DFT results

Crystal  Space group  Case  Theory  Remark  Result
H4MnO2BrCl  Cm, no. 8  -  PBE  doubtful  orientationally averaged effective hole mass (harmonic average) 2.060 m₀
InGaAl2Sb4  P-42m, no. 111  -  PBEsol  -  orientationally averaged effective hole mass (harmonic average) 0.092 m₀
Mg3Zn2Cd3Se8  Pm, no. 6  on the lattice of Mg3Zn2Cd3S8  PBEsol  -  orientationally averaged effective hole mass (harmonic average) 0.584 m₀
γ-HMnO2  P2_1/c, no. 14  at 4 GPa  PBE+U  -  orientationally averaged effective hole mass (harmonic average) 2.834 m₀; highest spin moment of any atom 3.836 μB
GeZnO2  P4mm, no. 99  -  r2SCAN+rVV10  doubtful  orientationally averaged effective hole mass (harmonic average) 0.954 m₀
P-gold(I) bromide  -  -  PBE+D3(BJ)  -  orientationally averaged effective hole mass (harmonic average) 0.690 m₀
SnSiO4  Imm2, no. 44  at 7.5 GPa  PBE  doubtful  orientationally averaged effective hole mass (harmonic average) 3.561 m₀
ScIn3N4  Cm, no. 8  +0.8% biaxial strain in the (001) plane  PBE  doubtful  orientationally averaged effective hole mass (harmonic average) 0.367 m₀
rubidium cadmium fluoride  Pm-3m, no. 221  -2.25% biaxial strain in the (110) plane, other dimensions held  WC  doubtful  orientationally averaged effective hole mass (harmonic average) 0.910 m₀
magnesium pyrophosphate  C2/m, no. 12  on the lattice of Mg2As2O7  r2SCAN  doubtful  orientationally averaged effective hole mass (harmonic average) 2.620 m₀
Zr3Sn3N8  R3, no. 146  -  PBE  doubtful  orientationally averaged effective hole mass (harmonic average) 2.699 m₀
CsPbF2I  Pmmm  -  PBE  doubtful  orientationally averaged effective hole mass (harmonic average) 2.068 m₀